Computed values

With DFT (LDA), we obtain for Ge substituting for As (5-fold site) in Ca2Ni3As4 (P4mm) (1 in 16) a N(E) within ~0.4 eV of EF of 0.550 states/eV per atom.

Calculations on CrCs3F6 (Fm-3m) with PET-OMat-S (machine-learned potential) yield a Voigt-Reuss-Hill Poisson ratio ν_VRH of 0.383.